Calculated properties

thermal ALD of TiSi2 on Si-terminated C49-TiSi2(021) (axes a < c < b) from Ti(N(CH3)2)2Cl2, then Si2Cl6, then H2, doses: 10 Pa for 2 s then 100 Pa for 10 s then 100 Pa for 10 s, with 5 s purges | a mean-field microkinetic model on RPBE//rev-vdW-DF2 (worse than guessing on published processes) (remark: this model missed its lab check; growth from the precursor alone may be false; the model has no sink for the precursor's carbon, so any that stays limits growth; no growth of TiSi2; that may be false, as this functional puts deposition too far uphill) | net GPC (Si, 100 °C) 0.00 atoms/nm² | net GPC (Ti, 100 °C) 0.00 atoms/nm² | net GPC (Si, 200 °C) 0.00 atoms/nm² | net GPC (Ti, 200 °C) 0.00 atoms/nm² | net GPC (Si, 300 °C) 0.00 atoms/nm² | net GPC (Ti, 300 °C) 0.00 atoms/nm²